Calculated properties

When an N atom (in C12H31MoN4; bonded to C and Mo; one of 2 alike) of reacted Mo(NtBu)2(NMe2)2 (turned into C12H31MoN4 (with H from the slab, on O)) on Si(100)-(2×1) slab with one OH at the same end of every dimer in a row and one H at the opposite end (adsorbate coverage of 0.42 per nm²) is calculated with HSE06 ΔSCF on r2SCAN+rVV10 geometries (remark: its lab check passed, but had no case like this; the surface is metastable, as it has a lower form; other products may be lower; less sure, as electrons probably drifted into a level that the hole pulls down), the N 1s BE (vs. E_vac of the adsorbate-free surface, one-point calibration to experiment) is 401.81 eV.
When intact adsorbed BCl3 on clean, distorted cubic TaN(100) surface (adsorbate coverage of 0.65 per nm²) is calculated with r2SCAN on r2SCAN+rVV10 geometries (remark: the thin slab distorts; the surface is metastable, as it has a lower form; a bond of the surface opens), the work function of the adsorbate-covered surface is 3.69 eV.
We ran detailed balance with unit sticking on r2SCAN+rVV10//rev-vdW-DF2 on HMe-amd adsorbed on Al-terminated NiAl(100) (HMe-amd: N,N'-dimethylacetamidine) (remark: the same calculation in rev-vdW-DF2 missed its lab check on binding energies) and found that its log10 of the desorption rate constant in s⁻¹ at 200 °C is -16.0, its log10 of the desorption rate constant in s⁻¹ at 300 °C is -9.7 and its log10 of the desorption rate constant in s⁻¹ at 400 °C is -5.3.
When an In atom (bonded to 6 O at 2.12 to 2.25 Å) in amorphous oxide with a metal composition of In:Ga:Zn = 3:2:1 (defect-free quenched configuration #4) is calculated with HSE06 on r2SCAN geometries (remark: such values missed their lab check, which had only other elements; a learned potential made the glass), the quadrupole coupling constant C_Q of ¹¹⁵In is -142 MHz.